Calculated properties

According to r2SCAN+rVV10, CO on chlorinated monoclinic HfO2(-111) with 2.3 singly coordinated (terminal) and 6.9 bridging Cl per nm² (adsorbed without dissociation, 0.76/nm²) has a closest nonbonded contact between adsorbate C and surface Cl of 3.40 Å and a largest change in C-O bond length on adsorption of -0.001 Å.